Calculated properties

Compound & Symmetry & Theory & Magnitude of the Mn spin magnetic moment with spin-orbit coupling [μ_B] \\
\hline
Na3Tl3MnBr8 & R-3m & r2SCAN+U+rVV10 & 4.59 \\